Simulation summary

Within r2SCAN+rVV10, one F atom on a free-standing graphene sheet with a 21.8° pentagon–heptagon tilt boundary (landing-site geometry) is found to have a distance from the sheet's mid-plane of 1.82 Å, a Bader charge of F of -0.60 e, a magnetic moment in the PAW sphere of F of 0.00 μB, a shortest distance from the guest F to the sheet's C of 1.48 Å, a largest displacement of an atom of the sheet of 0.70 Å and a net spin moment of 0.00 μB. a single S atom on free-standing graphene with a six-atom, one-ring hole whose 6 edge atoms are each terminated by one H (TS geometry for crossing the membrane) was studied in r2SCAN+rVV10, where its distance from the sheet's mid-plane equals 1.08 Å, its Bader charge of S equals -0.31 e, its magnetic moment in the PAW sphere of S equals 0.00 μB, its shortest distance from the guest S to the sheet's C equals 1.82 Å, its largest displacement of an atom of the sheet equals 2.38 Å and its deformation energy of the sheet equals 3.62 eV.